We ran r²SCAN on the 99Ru Mössbauer spectrum of ScRuSn (space group Cmcm) and found that its Ru Mössbauer isomer shift with respect to ruthenium metal is -0.46 mm/s, its Mössbauer quadrupole coupling of ruthenium is 0.18 mm/s, its ruthenium electric field gradient (Vzz) is 2.37 ×10²¹ V/m² and its Ru quadrupolar asymmetry parameter ηQ is 0.23. When recoil-free γ-ray resonance absorption by ruthenium-99 in Rh9 Ru1 Ti2 (space group P4/mmm) is calculated with r²SCAN, the Ru Mössbauer isomer shift with respect to ruthenium metal is -0.09 mm/s, the Mössbauer quadrupole coupling of ruthenium is -0.02 mm/s, the ruthenium electric field gradient (Vzz) is -0.29 ×10²¹ V/m² and the Ru quadrupolar asymmetry parameter ηQ is 0.00. When the 99Ru Mössbauer spectrum of V2RuN (space group P63/mmc) is calculated with r²SCAN, the Ru Mössbauer isomer shift with respect to ruthenium metal is 0.02 mm/s, the Mössbauer quadrupole coupling of ruthenium is -0.39 mm/s, the ruthenium electric field gradient (Vzz) is -4.99 ×10²¹ V/m² and the Ru quadrupolar asymmetry parameter ηQ is 0.00. We ran r²SCAN on recoil-free γ-ray resonance absorption by ruthenium-99 in Cd1 O4 Ru1 (space group P2/c) and found that its Ru Mössbauer isomer shift with respect to ruthenium metal is 0.28 mm/s, its Mössbauer quadrupole coupling of ruthenium is -0.78 mm/s, its ruthenium electric field gradient (Vzz) is -10.1 ×10²¹ V/m² and its Ru quadrupolar asymmetry parameter ηQ is 0.26. When recoil-free γ-ray resonance absorption by ruthenium-99 in Ba1 Mg1 O8 Ru2 (space group P-3) is calculated with r²SCAN, the Ru Mössbauer isomer shift with respect to ruthenium metal is 0.46 mm/s, the Mössbauer quadrupole coupling of ruthenium is 0.27 mm/s, the ruthenium electric field gradient (Vzz) is 3.45 ×10²¹ V/m² and the Ru quadrupolar asymmetry parameter ηQ is 0.00. When recoil-free γ-ray resonance absorption by ruthenium-99 in In1 La3 Ru1 (space group P21/m) is calculated with r²SCAN, the Ru Mössbauer isomer shift with respect to ruthenium metal is -0.04 mm/s, the Mössbauer quadrupole coupling of ruthenium is -1.18 mm/s, the ruthenium electric field gradient (Vzz) is -15.2 ×10²¹ V/m² and the Ru quadrupolar asymmetry parameter ηQ is 0.17. We ran r²SCAN on recoil-free γ-ray resonance absorption by ruthenium-99 in Ge3 Ir2 Ru1 Sc3 (space group Amm2) and found that its Ru Mössbauer isomer shift with respect to ruthenium metal is -0.39 mm/s, its Mössbauer quadrupole coupling of ruthenium is 0.58 mm/s, its ruthenium electric field gradient (Vzz) is 7.49 ×10²¹ V/m² and its Ru quadrupolar asymmetry parameter ηQ is 0.27. When recoil-free γ-ray resonance absorption by ruthenium-99 in Ni1 O9 Ru2 Sr3 (space group P-3m1) is calculated with r²SCAN, the Ru Mössbauer isomer shift with respect to ruthenium metal is 0.03 mm/s, the Mössbauer quadrupole coupling of ruthenium is -0.06 mm/s, the ruthenium electric field gradient (Vzz) is -0.78 ×10²¹ V/m² and the Ru quadrupolar asymmetry parameter ηQ is 0.00.